Simulation summary

At the rev-vdW-DF2//r²SCAN+rVV10 level, the reaction Ru(C5H5)* + H2 → RuH* + CpH on hydroxylated monoclinic ZrO2(-111), with 4.5 bridging OH per nm², carrying the product of O-H* + RuCp2 → O-Ru(C5H5)* + CpH (1.33 nm² cell) (remark: not checked against measurements; a lower path may exist; the precursor's own reaction is doubtful) shows an activation energy E_a referenced to the adsorbed state of 2.14 eV and a transition-state energy relative to the separated reactants of 2.09 eV.
According to rev-vdW-DF2//r²SCAN+rVV10, the reaction Ru(CO)3(tmm·H)* + H2 → Ru(CO)2(tmm·H)(H2)* + CO on amorphous SiO2 with 4.1 OH per nm², carrying the product of O-H* + Ru(tmm)(CO)3 → O-Ru(CO)3(tmm·H)* (1.45 nm² cell) (remark: not checked against measurements; a lower path may exist; one patch of a glass that a learned potential made; the ligand could probably leave far faster unaided; the slab has a lower form) has an activation energy E_a referenced to the adsorbed state of 1.48 eV and a transition-state energy relative to the separated reactants of 1.39 eV.
According to ωB97M-V//r²SCAN+rVV10, the reaction O-H* + TiCl4 → O-TiCl3* + HCl on amorphous TiO2 surface with an OH density of 4.1 nm⁻² (surface cell area 1.46 nm²) (remark: r2SCAN+rVV10 missed its lab check on barriers; a higher saddle may lie on the way; one patch of a glass that a learned potential made; the adsorbed molecule has a nearly broken bond) has an activation energy E_a referenced to the adsorbed state of 0.60 eV.
At the rev-vdW-DF2//r²SCAN+rVV10 level, the reaction SnCl4(g) + H* → SnCl3* + HCl(g) (exchange with a surface group; the two bonds swap partners) at a surface Si atom on H-covered Si(110) (1.25 nm² cell) (remark: not checked against measurements) shows an E_a (relative to the adsorbed state) of 1.69 eV, a transition-state energy relative to the separated reactants of 1.36 eV, a reverse reaction barrier relative to the adsorbed product state of 1.76 eV and an overall activation energy, largest rise from any state to a later one, with desorption included of 1.69 eV.
At the r²SCAN+rVV10 level, the reaction BuSH → C4H9S* + H* (by C-H scission; BuSH = butanethiol) on clean Pt(111) (surface cell area 1.07 nm²) (remark: this method missed its lab check on barriers; its electronic state is in doubt) shows an activation energy E_a referenced to the adsorbed state of 0.88 eV and a transition-state energy relative to the separated reactants of -1.11 eV.
At the r²SCAN+rVV10 level, the etch step *WOF2 + *F → WOF3(g) (the W is an adatom, and takes F from the terrace) on W(110) at a terrace loading of 8.0 F/nm² (1.13 nm² supercell) (remark: not checked against measurements; a higher saddle may lie on the way; the saddle may be that of another motion) shows an E_act of 0.72 eV and an activation energy of the reverse reaction, measured from the adsorbed products of 0.77 eV.
At the rev-vdW-DF2//r²SCAN+rVV10 level, the reaction H* + H* → H2(g) (recombinative desorption) at the two atoms of one dimer (Si-H and Si-H) on H-covered Si(001)-2×1, with one Ge atom just under the site (2.36 nm² supercell) (remark: r2SCAN+rVV10 missed its lab check on barriers) shows an E_act of 2.51 eV and a reverse reaction barrier relative to the adsorbed product state of 0.62 eV.
According to rev-vdW-DF2//r²SCAN+rVV10, the ligand transfer F* + Si(CH3)4 → CH3* + SiF(CH3)3, which hands CH3 to a top Y atom (originally bonded to 3 O and 3 F) on fluorinated Y2O3(111) surface of the bixbyite phase at a F coverage of 3.1 nm⁻² (1.94 nm² supercell) (remark: r2SCAN+rVV10 missed its lab check on barriers) has an activation energy E_a, referenced to the adsorbed state of 2.88 eV, a transition-state energy relative to the separated reactants of 2.50 eV, an activation energy of the reverse reaction, measured from the adsorbed products of 2.01 eV and an overall energy barrier, desorption included (largest energy rise from any state to any later state) of 2.88 eV.
At the r²SCAN+rVV10 level, the etch step CHF3(g) → CHF2 (on 3 Mo) + F (on 3 Mo) (CHF3 breaking its C-F bond) on clean Mo(110) (1.12 nm² supercell) (remark: not checked against measurements) shows an activation energy E_a, referenced to the adsorbed state of 0.96 eV, a transition-state energy relative to the separated reactants of 0.70 eV, a reverse barrier of 2.78 eV and an effective barrier, defined as the largest rise from any state to a later state of 0.96 eV.
At the r²SCAN on r²SCAN+rVV10 geometries level, the reaction Si-CH3 + HF → Si-F + CH4 of one molecule with one Si-CH3 bond in a-SiCN:H (39 at.% H, Si36N22C28H54) (for the bond with the lowest-energy transition state found) (remark: barely checked against measurements; the glass is a bond-switching model; probably about 0.2 eV too low, to judge by coupled cluster on molecules) shows an activation energy relative to the molecule's lowest-energy state next to the bond of 1.78 eV.
At the HSE06-D3(BJ)//r²SCAN+rVV10 level, the etch step *HfBr2 + HBr(g) → *HfBr2-Br + H (on 1 O) (HBr splitting its H-Br bond; once the site has reacted with 2 HBr) on bare amorphous HfO2 (1.19 nm² cell) (remark: not checked against measurements; a barrierless path may exist; a higher saddle may lie on the way; one patch of a glass that a learned potential made) shows an activation barrier from an intermediate of 1.41 eV and a transition-state energy relative to the separated reactants of -0.48 eV.
At the HSE06-D3(BJ)//r²SCAN+rVV10 with a ωB97M-V cluster correction level, the etch step (*N)2(*NH)SiF + HF(g) + NH3(g) → (*N)(*NH)SiF2 + *NH + NH3(g) (HF breaking the Si-N back bond (to *N), with NH3 as the proton's relay) on (0001)-oriented β-Si3N4 covered by OH and NH species at respective areal densities of 6.0 and 6.0 per nm² (cell area 1.50 nm²) (remark: r2SCAN+rVV10 missed its lab check on barriers; the surface is metastable, as it has a lower form) shows a forward barrier from the adsorbed state of 1.09 eV, a transition-state energy relative to the separated reactants of -0.13 eV and an activation energy of the reverse reaction starting from the adsorbed products of 0.27 eV.